Calculated properties

Task: estimate the r2SCAN+rVV10 result for Ga2SiTe (I-42d) (temperature: 300).
Answer: LTC in the direction of easiest heat flow at room temperature from the phonon Boltzmann equation at the r2SCAN level 12.71 W m⁻¹ K⁻¹, lattice contribution to the thermal conductivity at room temperature (directional average, single isotope per element, r2SCAN + BTE) 12.57 W m⁻¹ K⁻¹, Γ_4ph/Γ_total of heat-carrying phonons at room temperature (r2SCAN, BTE) 10.3 %, MFP below which phonons contribute 50% of κ_lat at room temperature (r²SCAN, BTE) 158.6 nm, lattice thermal conductivity κa at room temperature from r2SCAN BTE calculations 12.71 W m⁻¹ K⁻¹ and phonon thermal conductivity along b at room temperature from r²SCAN Boltzmann transport calculations 12.71 W m⁻¹ K⁻¹

Task: estimate the r2SCAN result for double perovskite Ca₂IrMgO₆.
Answer: fraction of the positive contribution to thermal expansion canceled by modes with negative Grüneisen parameters at room temperature (r2SCAN) 0.00 %, αV/3 at room temperature (r2SCAN, full QHA) 9.8 ppm/°C and r2SCAN-calculated strength of the thermoelastic relaxation at room temperature 12.23 parts per thousand

Q: What does r2SCAN+U give for trigonal Cr₂Mn₂Ni₂O₉ (#165) (temperature: 300)?
A: The four-phonon scattering fraction for heat-carrying modes at room temperature from the Boltzmann transport equation with r2SCAN+U is 2.3 % and the thermal-conductivity-weighted median phonon mean free path Λ50 at room temperature (Boltzmann transport, r2SCAN with Hubbard U) is 124.1 nm.

Task: estimate the G₀W₀@r2SCAN result for tetragonal RuTa (#123).
Answer: G0W0 electron lifetime at 2 eV 4.2 fs, G0W0 electron inelastic mean free path at 2 eV 2.1 nm, G0W0 electron inelastic mean free path at 5 eV 1.0 nm, G0W0 quasiparticle lifetime of holes 2 eV below the Fermi level 11.1 fs and inelastic mean free path (IMFP) of 2 eV holes from G₀W₀ 6.3 nm

Task: estimate the r2SCAN with the coupling to phonons result for NiZnSi (P4/nmm).
Answer: linear specific heat coefficient at the r2SCAN level 3.88 mJ/(mol K²)

Q: What does r2SCAN+U+rVV10 give for MnV5Cl12 (P-3m1)?
A: The mean atomic volume is 22 Å³/atom.

Q: What does r2SCAN give for orthorhombic Al₂MgPd₂Pt (#26)?
A: The magnetic moment is 0.0 μ_B/atom.

Task: estimate the r2SCAN+D4 result for the (010) face of orthorhombic Se₅Ti (#63).
Answer: E_surf 0.1 J m-2